Calculated properties

With PBEsol, we obtain for Mg2Mn2N (space group #65) a mean density of states in a window of roughly ±0.4 eV centred on EF of 0.692 states/eV per atom and a highest spin moment of any atom of 3.828 μ_B. With PBE, we obtain for 4H-metallic silver (remark: doubtful) a mean density of states in a window of roughly ±0.4 eV centred on EF of 0.263 states/eV per atom. With LAK, we obtain for Ta on the Ti site in TiNb3Mo2C3 (space group #156) (1 in 4) a mean density of states in a window of roughly ±0.4 eV centred on EF of 0.445 states/eV per atom. Calculations on Sn on the As site in Ga2AsBi (space group #160) (1 in 13) with PBE+D3(BJ) yield a mean density of states in a window of roughly ±0.4 eV centred on EF of 0.118 states/eV per atom. Calculations on Cl on the S site in AgGaOS (space group #25) (12.5% Cl) with PBE+D3(BJ) yield a mean density of states in a window of roughly ±0.4 eV centred on EF of 0.081 states/eV per atom. With PBEsol, we obtain for AlFe2Co3 (space group #164) a mean density of states in a window of roughly ±0.4 eV centred on EF of 0.549 states/eV per atom, a near-EF spin polarization of -26.70 %, a highest spin moment of any atom of 2.712 μ_B and an enthalpy of mixing ΔH_mix from the Pm-3m end members FeCo and AlCo of -8.921 meV atom⁻¹. Calculations on the neutral Ir vacancy in IrPtPd2Si4 (space group #6) (32-atom cell) with r2SCAN yield a mean density of states in a window of roughly ±0.4 eV centred on EF of 0.208 states/eV per atom. Calculations on Hf2TiC3 (space group #164) with PBEsol yield a mean density of states in a window of roughly ±0.4 eV centred on EF of 0.156 states/eV per atom. With PBEsol, we obtain for a two-dimensional (2D) nanosheet of Sn2GeTe6 a mean density of states in a window of roughly ±0.4 eV centred on EF of 0.551 states/eV per atom. With PBE, we obtain for the neutral Pd vacancy in C15 Laves phase BaPd2 (24-atom cell) a mean density of states in a window of roughly ±0.4 eV centred on EF of 0.290 states/eV per atom. Calculations on YLuZn17 (space group #160) with PBEsol yield a mean density of states in a window of roughly ±0.4 eV centred on EF of 0.237 states/eV per atom and an enthalpy of mixing ΔH_mix from the R-3m end members Y2Zn17 and Lu2Zn17 of 0.204 meV atom⁻¹. With r2SCAN, we obtain for a neutral Co-on-Nb antisite in NbCo2Al (space group P4/mmm) (32-atom cell) a mean density of states in a window of roughly ±0.4 eV centred on EF of 0.669 states/eV per atom. With r2SCAN, we obtain for Zr on the Ti site in TiNbO4 (space group #119) (1 in 5) (remark: doubtful) a mean density of states in a window of roughly ±0.4 eV centred on EF of 0.326 states/eV per atom and a near-EF spin polarization of 61.78 %. Calculations on Br on the Se site (3-fold site) in GeSc2Se2Te2 (space group #160) (1 in 8) with r2SCAN yield a mean density of states in a window of roughly ±0.4 eV centred on EF of 0.273 states/eV per atom. With PBEsol, we obtain for neutral Cu in an interstitial position in Si6C5Ge (space group #8) (24-atom cell) a mean density of states in a window of roughly ±0.4 eV centred on EF of 0.124 states/eV per atom. Calculations on fluorite-type lutetium dihydride with r2SCAN+SOC yield a mean density of states in a window of roughly ±0.4 eV centred on EF of 0.182 states/eV per atom.